Calculations on Y2Ga2AlSi [P-6m2] with r²SCAN yield a volume of 20.5 Å³/atom.

Calculations on Zr6NiTe2 [P-62m] with r²SCAN yield a net spin moment of 0.00 μB per atom.

Calculations on ordered BSe0.5S0.5 [R-3m] with r²SCAN yield a m*e along the lightest axis of 0.35 m0, an effective electron mass mn* in the direction of largest mass of 1.13 m0, an electron DOS mass of 2.68 m0, an energy separation to the next conduction band at the CBM of 0.38 eV, a minimum CB to CB+1 separation ΔE_min around the CBM of 0.06 eV and a minimum eigenvalue of the hole effective-mass tensor of 0.31 m0.

Calculations on antifluorite K2O [Fm-3m] with an independent-particle absorption spectrum (r²SCAN, shifted to HSE06's gap) yield a refractive-index anisotropy at 589 nm of 0.000, a real part of the complex refractive index at 589 nm of 1.75 and a calculated optical absorption edge minus bandgap of 0.51 eV.

Calculations on Cs3PO4 [R3m] with GGA-PBEsol yield an E_f of -2.19 eV per atom. In experiments on Cs3PO4 (Pnma), the formation enthalpy is -1909 kJ/mol, or -2.473 eV/atom (298 K).

Calculations on Ti2CSb2 [P-3m1] with r²SCAN+rVV10 yield a ρ of 6.30 g/cm^3, a decomposition energy (negative if stable) of 38 meV per atom, a cohesive energy Ec of 5.26 eV per atom and a DOS at the Fermi level of 0.40 per eV per atom.

With r²SCAN, we obtain for Lu3InO6 [Ia-3] an electron DOS mass of 0.35 m0, a m*e along the lightest axis of 0.36 m0, an effective electron mass mn* in the direction of largest mass of 0.36 m0, an energy separation to the next conduction band at the CBM of 2.46 eV, a hole density-of-states effective mass of 14.50 m0 and a minimum eigenvalue of the hole effective-mass tensor of 6.69 m0.

With r²SCAN, for the best-conducting or the mean polarisation, we obtain for RaBaCu4As4 [C2/m] an energy of the first plasmon for the polarisation of highest conductivity or averaged over polarisations of 1.65 eV.

Calculations on Sc5Zr3In4N4 [P3m1] with r²SCAN yield a smallest principal plasma frequency of 0.56 eV, an intraband plasma frequency maximised over crystal directions of 4.54 eV, a best-axis ρλ product of 13.4 10⁻¹⁶ Ω m², a resistivity times electron mean free path along the axis where the product is largest of 559.7 10⁻¹⁶ Ω m², a vF (rms) of 5.11 10⁵ m/s and a plasma frequency anisotropy ωp,mid/ωp,min of 8.1.

With r²SCAN+rVV10, for the best-conducting or the mean polarisation, we obtain for ThSn2 [Cmcm] an energy of the first plasmon for the polarisation of highest conductivity or averaged over polarisations of 14.09 eV.

With r²SCAN, we obtain for ScOs2Si2 [I4/mmm] a net spin moment of 0.00 μB per atom.

With r²SCAN+rVV10, we obtain for 36H-carborundum a calculated EP at the smallest direct gap of 0.00 eV.

Calculations on CaAuAsO4 [Cmcm] with r²SCAN yield a highest hole effective mass in any crystal direction of 4.52 m0, a splitting between the top two valence bands at the VBM of 0.03 eV, a minimum CB to CB+1 separation ΔE_min around the CBM of 2.03 eV, a smallest separation ΔE_min to the next band for near-edge hole states of 0.00 eV, an energy of the lowest opposite-spin conduction state above the conduction band minimum of 0.00 eV and a splitting between the spin-up and spin-down valence band maxima of 0.00 eV.

With r²SCAN, we obtain for K2Cd3Tl [P4332] a calculated bandgap energy of 0.00 eV.

With rev-vdW-DF2, we obtain for ScSI [Pmmn] an E_f of -1.71 eV per atom.

Calculations on KRh2P2 [I4/mmm] with r²SCAN yield a r2SCAN electron-phonon resistivity at 300 K in the lowest-resistivity direction of 13.54 uOhm cm, a ρ_max/ρ_min over crystal directions in r2SCAN of 20.63, a phonon-limited resistivity at 77 K from the Ziman formula (r2SCAN) of 2.38 uOhm cm, a temperature coefficient of resistivity (TCR) due to electron-phonon scattering at 300 K, calculated with r2SCAN of 0.39 % per K, a Drude relaxation time at 300 K (r2SCAN) of 20.0 fs and a r2SCAN plasma frequency of 3.51 eV.